formula, space group, system, method, result
(BF3)(PF3), P1, (001) surface, r²SCAN+rVV10, surface energy 0.11 J/m2
MgZr2N3, I4/mmm, spin-orbit: if heavy, DFT-r2SCAN, "resistivity at 300 K of a square wire 8 nm wide in r2SCAN, with any correction for spin-orbit coupling 30.0 μΩ cm"
monoclinic Li2Mg4InGa3Al2Te10, P2, "gap: HSE06, wavelength: 589, thickness: 500", "r²SCAN+rVV10 with independent particles and HSE06's gap, at long wavelengths", long-wave refractive index by independent particles 2.69; long-wave birefringence by independent particles 0.154
SiTe4, P-4, -, r²SCAN+rVV10, shear modulus 13 GPa; Young's modulus 31 GPa
HfTe2O8, P21, -, r²SCAN+rVV10, magnetic moment 0.00 μB/atom
cubic LiVRuSi, F-43m, temperature: 300, DFT-HSE06, lattice thermal conductivity in its best direction at 300 K by the Boltzmann equation in HSE06 35.38 W/(m K); mean lattice thermal conductivity with one isotope of each element at 300 K by the Boltzmann equation in HSE06 39.65 W/(m K); share of the heat-carrying phonons' scattering that is by four-phonon collisions at 300 K by the Boltzmann equation in HSE06 2.7 %; free path beyond which half of the heat is carried at 300 K by the Boltzmann equation in HSE06 72.6 nm; lattice thermal conductivity along a at 300 K by the Boltzmann equation in HSE06 35.38 W/(m K); lattice thermal conductivity along b at 300 K by the Boltzmann equation in HSE06 35.38 W/(m K)
monoclinic CsScBr4, P21/c, -, DFT-HSE06, calculated least direct gap 4.67 eV; calculated band gap with spin-orbit coupling 4.54 eV; density 3.48 g/cm³; energy above competing phases 14 meV/atom
Ag3Be2AuSi2Se8, P-4, -, DFT-r2SCAN, volume 22.2 Å³/atom